{"formula": "V3ReB4", "sg": "Pmm2", "xc": "GGA-PBE", "magnetic moment [μB per atom]": 0.00}
{"formula": "Ba2SrWO6", "sg": "R3", "xc": "r²SCAN", "volumetric mass density [g/cc]": 6.34, "formation energy with respect to competing phases [meV per atom]": 102, "cohesive energy per atom [eV/atom]": 5.98}
{"formula": "RbLiAu2Te2", "sg": "Cmme", "xc": "HSE06 with spin-orbit coupling", "calculated bandgap [eV]": 1.89}
{"formula": "SrSn2As2", "sg": "R-3m", "xc": "r²SCAN", "volumetric mass density [g/cc]": 5.63, "formation energy with respect to competing phases [meV per atom]": -26, "cohesive energy per atom [eV/atom]": 3.44, "electronic density of states at the Fermi level N(E_F) [per eV per atom]": 0.01}